* (10-10)-oriented LaCl3 surface, reaction La* + 3 Cl* + iPrOH(g) → La vacancy + LaCl2(OiPr)(g) + HCl(g) at a top La atom (originally bonded to 8 Cl), 1.96 nm² surface cell: r2SCAN+rVV10 (remark: this method missed its lab check on which materials etch) total reaction energy per atom removed 5.35 eV
* NiF2(s) [P42/mnm], etch reaction NiF2(s) + C2H6(g) → NiF(C2H5)(g) + HF(g): ωB97M-V//r2SCAN+rVV10 (remark: only r2SCAN+rVV10 has a lab check's verdict; another spin state is close in energy) total reaction energy per atom removed 4.98 eV
* fivefold-coordinated site on FeF3(01-12), reaction Fe* + 3 F* + HCl(g) → Fe vacancy + FeF2Cl(g) + HF(g) at a top Fe atom (originally bonded to 5 F), 1.33 nm² surface cell: r2SCAN+rVV10 (remark: this method missed its lab check on which materials etch) total reaction energy per atom removed 4.60 eV
* MgF2(110), reaction Mg* + 2 F* + 2 C2H6(g) → Mg vacancy + Mg(C2H5)2(g) + 2 HF(g) at a top Mg atom (originally bonded to 5 F), 1.58 nm² cell: RPBE//r2SCAN+rVV10 (remark: r2SCAN+rVV10 missed its lab check on which materials etch) total reaction energy per atom removed 8.76 eV
* MnCl2(10-14), reaction Mn* + 2 Cl* + 2 H2O(g) → Mn vacancy + Mn(OH)2(g) + 2 HCl(g) at a top Mn atom (originally bonded to 5 Cl), 1.58 nm² cell: RPBE//r2SCAN+rVV10 (remark: r2SCAN+rVV10 missed its lab check on which materials etch) total reaction energy per atom removed 2.77 eV
* ZnF2(101), reaction Zn* + 2 F* + HCl(g) → Zn vacancy + ZnFCl(g) + HF(g) at a top Zn atom (originally bonded to 5 F), 1.32 nm² cell: ωB97M-V//r2SCAN+rVV10 (remark: r2SCAN+rVV10 missed its lab check on which materials etch) total reaction energy per atom removed 2.92 eV
* ZnCl2(s) [Pna21], etch reaction ZnCl2(s) + PEt3(g) → ZnCl2(PEt3)(g): r2SCAN+rVV10 total reaction energy per atom removed 0.31 eV
* CoCl2(10-14) slab with one more CoCl2 unit, reaction Co* + 2 Cl* + NH3(g) → CoCl2(NH3)(g) at the added Co atom (originally bonded to 4 Cl), 1.49 nm² surface cell: HSE06-D3(BJ)//r2SCAN+rVV10 (remark: not checked against measurements) total reaction energy per atom removed 0.22 eV